First-principles data

| Compound | Space group | Theory | Result |
|---|---|---|---|
| RbCdSnBr6 | P-31c | r²SCAN+rVV10 | ⟨V_Bader⟩(Rb) 29.7 Å^3; ⟨V_Bader⟩(Cd) 17.0 Å^3; ⟨V_Bader⟩(Sn) 18.7 Å^3; ⟨V_Bader⟩(Br) 41.2 Å^3 |
| KNaLaNbO5 | P4/nmm | DFT-r2SCAN | ⟨V_Bader⟩(K) 20.4 Å^3; ⟨V_Bader⟩(Na) 8.3 Å^3; ⟨V_Bader⟩(La) 17.9 Å^3; ⟨V_Bader⟩(Nb) 10.4 Å^3; ⟨V_Bader⟩(O) 16.4 Å^3 |
| C₃Ca₄S | R3m, no. 160 | r²SCAN+rVV10 | ⟨V_Bader⟩(Ca) 20.8 Å^3; ⟨V_Bader⟩(C) 17.5 Å^3; ⟨V_Bader⟩(S) 34.3 Å^3 |
| Cd₂NpO₈Pa | Cmmm, no. 65 | DFT-r2SCAN | ⟨V_Bader⟩(Cd) 14.4 Å^3; ⟨V_Bader⟩(Pa) 16.6 Å^3; ⟨V_Bader⟩(Np) 13.6 Å^3; ⟨V_Bader⟩(O) 14.2 Å^3 |
| BaPdPtSn | R3m, no. 160 | DFT-r2SCAN | ⟨V_Bader⟩(Ba) 28.3 Å^3; ⟨V_Bader⟩(Pd) 23.6 Å^3; ⟨V_Bader⟩(Pt) 27.4 Å^3; ⟨V_Bader⟩(Sn) 24.2 Å^3 |
| AuGa₄RhY₂ | Amm2, no. 38 | DFT-r2SCAN | ⟨V_Bader⟩(Y) 15.3 Å^3; ⟨V_Bader⟩(Rh) 22.2 Å^3; ⟨V_Bader⟩(Au) 24.6 Å^3; ⟨V_Bader⟩(Ga) 17.7 Å^3 |
| Sr3MgPdO6 | R-3c | DFT-r2SCAN | ⟨V_Bader⟩(Sr) 15.9 Å^3; ⟨V_Bader⟩(Mg) 5.1 Å^3; ⟨V_Bader⟩(Pd) 10.5 Å^3; ⟨V_Bader⟩(O) 14.0 Å^3 |
| MgOSc₃ | Cm, no. 8 | DFT-r2SCAN | ⟨V_Bader⟩(Sc) 20.8 Å^3; ⟨V_Bader⟩(Mg) 20.8 Å^3; ⟨V_Bader⟩(O) 13.3 Å^3 |
| Bi₄CaPd₁₅ | P4/mmm, no. 123 | DFT-r2SCAN | ⟨V_Bader⟩(Ca) 11.5 Å^3; ⟨V_Bader⟩(Pd) 17.2 Å^3; ⟨V_Bader⟩(Bi) 18.7 Å^3 |
| GeMgRb₂Te₄ | I4̄2m, no. 121 | r²SCAN+rVV10 | ⟨V_Bader⟩(Rb) 27.1 Å^3; ⟨V_Bader⟩(Mg) 7.8 Å^3; ⟨V_Bader⟩(Ge) 19.9 Å^3; ⟨V_Bader⟩(Te) 48.8 Å^3 |
| Br₄LiSnTl | P2₁/m, no. 11 | r²SCAN+rVV10 | ⟨V_Bader⟩(Li) 3.6 Å^3; ⟨V_Bader⟩(Tl) 32.0 Å^3; ⟨V_Bader⟩(Sn) 24.4 Å^3; ⟨V_Bader⟩(Br) 37.4 Å^3 |
| BiN₂Sc₃ | P6₃/mmc, no. 194 | DFT-r2SCAN | ⟨V_Bader⟩(Bi) 31.3 Å^3; ⟨V_Bader⟩(Sc) 10.3 Å^3; ⟨V_Bader⟩(N) 15.3 Å^3 |
| Ba₂O₆SbYb | Fm3̄m, no. 225 | DFT-r2SCAN | ⟨V_Bader⟩(Ba) 22.5 Å^3; ⟨V_Bader⟩(Yb) 11.6 Å^3; ⟨V_Bader⟩(Sb) 8.7 Å^3; ⟨V_Bader⟩(O) 13.6 Å^3 |
| Nb2CoPt5 | Amm2 | DFT-r2SCAN | ⟨V_Bader⟩(Nb) 11.8 Å^3; ⟨V_Bader⟩(Co) 11.3 Å^3; ⟨V_Bader⟩(Pt) 17.4 Å^3 |
| Rb2Tl2Te2Se | C2/m | r²SCAN+rVV10 | ⟨V_Bader⟩(Rb) 30.9 Å^3; ⟨V_Bader⟩(Tl) 32.6 Å^3; ⟨V_Bader⟩(Te) 51.8 Å^3; ⟨V_Bader⟩(Se) 40.5 Å^3 |
| AlTi₂ | P6₃/mmc, no. 194 | DFT-r2SCAN | ⟨V_Bader⟩(Ti) 13.7 Å^3; ⟨V_Bader⟩(Al) 22.0 Å^3 |
| AlBaZn | Cmcm, no. 63 | r²SCAN+rVV10 | ⟨V_Bader⟩(Ba) 39.4 Å^3; ⟨V_Bader⟩(Zn) 36.6 Å^3; ⟨V_Bader⟩(Al) 16.1 Å^3 |
| Dy3GaO6 | Cmc21 | DFT-r2SCAN | ⟨V_Bader⟩(Dy) 13.3 Å^3; ⟨V_Bader⟩(Ga) 9.2 Å^3; ⟨V_Bader⟩(O) 13.8 Å^3 |
| MgO₆Si₂Zn | C2/c, no. 15 | DFT-r2SCAN | ⟨V_Bader⟩(Mg) 4.7 Å^3; ⟨V_Bader⟩(Zn) 10.5 Å^3; ⟨V_Bader⟩(Si) 2.8 Å^3; ⟨V_Bader⟩(O) 14.7 Å^3 |
| D022-MgAl3 | I4/mmm | DFT-r2SCAN | ⟨V_Bader⟩(Mg) 5.9 Å^3; ⟨V_Bader⟩(Al) 21.1 Å^3 |
| CsLiO₃Th | Cmcm, no. 63 | DFT-r2SCAN | ⟨V_Bader⟩(Cs) 35.3 Å^3; ⟨V_Bader⟩(Li) 3.0 Å^3; ⟨V_Bader⟩(Th) 19.1 Å^3; ⟨V_Bader⟩(O) 18.1 Å^3 |
| TlMnPdCl6 | P1 | r²SCAN+U+rVV10 | ⟨V_Bader⟩(Tl) 32.2 Å^3; ⟨V_Bader⟩(Mn) 11.1 Å^3; ⟨V_Bader⟩(Pd) 19.9 Å^3; ⟨V_Bader⟩(Cl) 29.2 Å^3 |
| AlGe₄Ni₁₅ | P4/mmm, no. 123 | DFT-r2SCAN | ⟨V_Bader⟩(Ni) 11.1 Å^3; ⟨V_Bader⟩(Al) 5.0 Å^3; ⟨V_Bader⟩(Ge) 12.3 Å^3 |
| Mn₃Nb₅ | P4/mmm, no. 123 | DFT-r2SCAN | ⟨V_Bader⟩(Nb) 15.6 Å^3; ⟨V_Bader⟩(Mn) 14.6 Å^3 |